TaMo2Si3C6 (P3m1) was studied in SCAN+rVV10, where its cell volume per atom equals 11.7 A^3/atom. Within GGA-PBEsol, ordered Hf0.75Zr0.25O2 (P-1) is found to have a cell volume per atom of 9.7 A^3/atom. Ti5Cu3Pt2 (P3m1) was studied in GGA-PBEsol, where its formation energy from the elements equals -0.13 eV atom⁻¹. Be2SnPbAs4 (I-4) (under an applied pressure of 4 GPa) was studied in GGA-PBEsol, where its cell volume per atom equals 21.2 A^3/atom. La2Ni2O5 (C2/c) was studied in GGA-PBEsol, where its net magnetic moment μ equals 0.14 μB per atom. Ba3SiSe (Imma) was studied in mBJ, where its theoretical band gap equals 0.62 eV. KZnCoH6 (P312) was studied in r²SCAN, where its harmonic mean of the directional hole effective masses equals 1.984 m0, its Voigt–Reuss–Hill shear modulus equals 20.80 GPa, its Young's modulus E in the Hill approximation equals 53.47 GPa, its elastic constant C11 equals 101.9 GPa and its elastic constant C12 equals 37.67 GPa. CsY2H7 (Cmmm) was studied in AK13, where its CBM effective mass equals 1.17 m0. Within PET-MAD-S 1.6 (machine-learned potential), In4Ga2P5As (P3m1) (+3% [1-100] uniaxial strain) is found to have a cell volume per atom of 24.7 A^3/atom. ordered SnAs0.75P0.25 (Pm-3m) was studied in TM, where its formation energy from the elements equals -0.13 eV atom⁻¹. Sn2TiTe2Se4 (C2/m) was studied in DFT-LDA, where its theoretical band gap equals 0.00 eV. C18H22P2O4 (P-1) was studied in rVV10, where its cell volume per atom equals 9.7 A^3/atom. Within SevenNet-0 (machine-learned potential), Zr6Ge2N (P-31m) is found to have a cell volume per atom of 20.9 A^3/atom. V3WCo2Ge3 (Amm2) was studied in GGA-PBEsol, where its cell volume per atom equals 13.2 A^3/atom. Ag2GeTe3 (Cmc2_1) was studied in MS-PBEl (remark: doubtful: the gap is so narrow that the bands may be crossed or inverted), where its theoretical smallest valence-to-conduction band gap at the same k-point equals 0.181 eV. Within DFT-LDA, ZrIrCuAl (P-43m) is found to have an average DOS within approximately ±0.4 eV of the Fermi level of 0.581 states/eV per atom and an energy relative to the F-43m ordering of 66.29 meV/atom.